First-principles data

TaNb2Si6 (space group C222) was studied in PET-OMAD-S (machine-learned potential), where its mean atomic volume equals 14.4 Å3/atom.

Within HSE06, Ge4S2SnTe3 (space group R3m) (remark: doubtful: it includes the strain energy of another functional's geometry) is found to have an E_form of -0.10 eV atom⁻¹.

Within LDA, a Lu_Sc center in a sheet of BrOSc (1/8 substitution) (remark: doubtful: it includes the strain energy of another functional's geometry) is found to have a ΔE_sub of -0.03 eV.

Within r²SCAN+rVV10, the (10-10) surface of Sr2Mg6Sn3 (space group P-62m) (22.4 Å film) is found to have a calculated Eg of 0.00 eV.

Within MACE-MPA-0 (machine-learned potential), InPd4Y5 (space group P4/mmm) (remark: without LO-TO splitting) is found to have an ω_max(Γ) of 142 cm-1.

Within MACE-MPA-0 (machine-learned potential), MgScZn3 (space group Cmcm) (remark: without LO-TO splitting) is found to have an ω_max(Γ) of 220 cm-1.

Within r²SCAN, the (001) face of Cr2Hf3N5 (space group I4/mmm) (10.9 Å slab) is found to have a vacuum work function of 2.07 eV.

Ag4Au4GaSn (space group C2) was studied in r²SCAN, where its E_form equals -0.05 eV atom⁻¹.

Within HSE06+D3(BJ), a Va_Zr^{0} center in S3SeSnZr (space group Cm) (supercell size: 36 atoms, reference: pure elements) (remark: doubtful: it includes the strain energy of another functional's geometry) is found to have a formation energy of 7.20 eV.

Within r²SCAN, a neutral La-on-Au antisite in SrLaAuSTe2 (space group Cmcm) (36-atom cell) is found to have an avg. 1NN radial relaxation around the defect (+ outward, − inward) of 0.190 Å and a displacement d_max of the most displaced host atom of 0.706 Å.

The (100) face of Ge6Ir4Y (space group I-42m) (9.9 Å slab) was studied in HISS (remark: doubtful: it includes the strain energy of another functional's geometry), where its specific surface energy equals 2.05 J m-2.

The (100) face of CrNbTe5 (space group P2_1/m) (8.8 Å slab) was studied in HISS, where its average DOS within approximately ±0.2 eV of the Fermi level equals 0.279 states/eV per atom, its spin polarization near EF equals 38.23 % and its maximum site-projected spin moment equals 3.261 μB.

Within EAM (force field), Co5Pt6W (space group Cmmm) (remark: without LO-TO splitting) is found to have an ω_max(Γ) of 233 cm-1.

A neutral Mn vacancy in HfMnPd6 (space group P4/mmm) (32-atom cell) was studied in r²SCAN+rVV10, where its average DOS within approximately ±0.4 eV of the Fermi level equals 0.712 states/eV per atom, its spin polarization near EF equals -1.53 %, its M_tot per cell equals 13.97 μB and its maximum site-projected spin moment equals 4.332 μB.

AuIn6La6NiPt4 (space group P-62m) was studied in r²SCAN, where its average DOS within approximately ±0.4 eV of the Fermi level equals 0.625 states/eV per atom and its mixing energy relative to La3Pt2NiIn3 and La3Pt2AuIn3 in the P-62m structure equals -1.311 meV atom⁻¹.

Within PBEsol, Pd3Si4Sr2Zn (space group P-4m2) is found to have an E_form of -0.67 eV atom⁻¹.